formula  system  theory  remark  ΔE_vac relative to the adsorbate-free surface [eV]
low quartz SiO₂(101̄0) with 7.6 vicinal hydroxyls per nm²  intact adsorbed BCl3, at a coverage of 0.76/nm²  r2SCAN on r2SCAN+rVV10 geometries  -  0.59
F-terminated m-HfO₂(1̄11) (18.3 F nm⁻²)  intact adsorbed AlMe2(OiPr), at a coverage of 0.76/nm²  r2SCAN on r2SCAN+rVV10 geometries  the surface is metastable, as it has a lower form; a bond of the surface opens  -1.52